DFT results

r²SCAN+rVV10 predicts that V₅Cu intermetallic (P4/mmm, tetragonal) (lattice parameters set to Nb₅Cu values) has a mean density of states in a window of roughly ±0.2 eV centred on E_F of 1.577 states/eV per atom.
DFT-LDA gives Ni₃Sb₂ (nickel antimonide) (Ibam, orthorhombic) (biaxially strained by +2% in the (001) plane, cell otherwise fixed) a mean density of states in a window of roughly ±0.2 eV centred on E_F of 0.479 states/eV per atom.
r2SCAN meta-GGA gives CoPb2 (C2/m) a mean density of states in a window of roughly ±0.2 eV centred on E_F of 0.526 states/eV per atom, a DOS spin polarization near E_F of -28.31 % and a highest spin magnetic moment among all atomic sites of 1.621 μB.
r2SCAN meta-GGA predicts that Sn₂GePb (I4̄2d, tetragonal) (uniaxial ε_[001] = +1.5%, ε_⊥ = 0) has a mean density of states in a window of roughly ±0.2 eV centred on E_F of 0.085 states/eV per atom, a total energy per atom referenced to zero strain of 1.269 meV atom⁻¹ and a σ (uniaxial, tension positive) of 0.938 GPa.
r²SCAN+SOC predicts that Nb₅Pb intermetallic (Cmmm, orthorhombic) (-0.5% biaxial strain parallel to (010)) has a mean density of states in a window of roughly ±0.2 eV centred on E_F of 0.775 states/eV per atom.
DFT (PBEsol) predicts that YIr₂Ge₂ (yttrium iridium germanide) (P4/nmm, tetragonal) has a mean density of states in a window of roughly ±0.2 eV centred on E_F of 0.446 states/eV per atom, a Hill-averaged shear modulus G_H of 52.74 GPa, an E_VRH of 143.9 GPa, a C11 of 236.1 GPa, a C12 of 141.7 GPa and a C13 of 144.4 GPa.
DFT (PBEsol) gives SrRu₂Se₆ (strontium ruthenium selenide) (P3̄1m, trigonal) a mean density of states in a window of roughly ±0.2 eV centred on E_F of 0.371 states/eV per atom, a Hill-averaged shear modulus G_H of 34.29 GPa, an E_VRH of 89.97 GPa, a C11 of 140.7 GPa, a C12 of 83.98 GPa and a C13 of 50.48 GPa.
vdW-DF3-opt1 predicts that HfZr₅GaSb₂ (hafnium zirconium gallium antimonide) (Amm2, orthorhombic) has a mean density of states in a window of roughly ±0.2 eV centred on E_F of 0.360 states/eV per atom.
PBEsol+D3(BJ) predicts that Sn₂S₃Te (P3m1, trigonal) (-1.5% uniaxial strain parallel to [11̄00]) has a mean density of states in a window of roughly ±0.2 eV centred on E_F of 0.266 states/eV per atom.
vdW-DF2 predicts that PdNb₂S₆ (palladium niobium sulfide) (C2/m, monoclinic) has a mean density of states in a window of roughly ±0.2 eV centred on E_F of 0.152 states/eV per atom.
HSE06 hybrid DFT gives InAu₂Sb (indium gold antimonide) (P4/mmm, tetragonal) (+1% uniaxial strain parallel to [100]) a mean density of states in a window of roughly ±0.2 eV centred on E_F of 0.328 states/eV per atom and a Fermi velocity averaged over the Fermi surface of 12.08 10⁵ m/s.
DFT-LDA predicts that CrNi2Ga (P4/mmm) has a mean density of states in a window of roughly ±0.2 eV centred on E_F of 0.772 states/eV per atom, a Fermi velocity averaged over the Fermi surface of 2.807 10⁵ m/s, a DOS spin polarization near E_F of 15.95 %, a Hill-averaged shear modulus G_H of 78.88 GPa, an E_VRH of 209.3 GPa and a C11 of 260.0 GPa.
r2SCAN meta-GGA gives rutile-type tungsten(IV) oxide (pressure: 4.5 GPa) a mean density of states in a window of roughly ±0.2 eV centred on E_F of 0.287 states/eV per atom.
r2SCAN meta-GGA predicts that WNiAl intermetallic (Cmmm, orthorhombic) has a mean density of states in a window of roughly ±0.2 eV centred on E_F of 0.586 states/eV per atom.
HSE06 hybrid DFT predicts that InAl₃PBi₃ (Pmm2, orthorhombic) has a mean density of states in a window of roughly ±0.2 eV centred on E_F of 0.013 states/eV per atom.
r2SCAN meta-GGA predicts that WNi₇ intermetallic (Fm3̄m, cubic) (+0.8% uniaxial strain parallel to [111]) has a mean density of states in a window of roughly ±0.2 eV centred on E_F of 0.840 states/eV per atom and a DOS spin polarization near E_F of -43.82 %.